DFT results

MgZnO2 [P3m1] was studied in r2SCAN (remark: doubtful: it includes the strain energy of another functional's geometry), where its E_rel vs. Cmmm (form 1) equals -30.57 meV/atom.